Calculated properties

Y2NbO5 in P212121, No. 19 by r2SCAN => average volume per atom 13.4 Å³/atom
ZrGe3 in I4/mmm, No. 139 by r2SCAN => computed E_g 0.00 eV
TiRu3O6 in R3, No. 146, compare: mixture by RPBE => V_RPBE 10.84 Å³/atom, RPBE enthalpy of formation ΔH_f at 0 K -1.141 eV/atom
CaGa2As2 in R-3m by r2SCAN+rVV10 => net spin moment 0.00 μ_B/atom
Na2Sn3S4 in R-3m, (01-11) surface by r2SCAN+rVV10 (remark: perhaps lowered by a distortion) => surface energy σ 0.11 J/m^2
ordered BiSbTe0.5Se2.5 in P21/m, No. 11 by r2SCAN+rVV10 => modulus of elasticity in shear 12 GPa, modulus of elasticity 33 GPa
MoS3 in P-1, No. 2 by r2SCAN+rVV10 (remark: the magnetic order is undecided) => maximum on-site magnetic moment 0.57 Bohr magnetons, spontaneous magnetization 0.00 T, unsigned degree of spin polarisation at E_F 0.00 %, min(E_non-FM) − E_FM -2 meV per magnetic atom
Ca2CoO4 in Pnma by r2SCAN => computed E_g 1.28 eV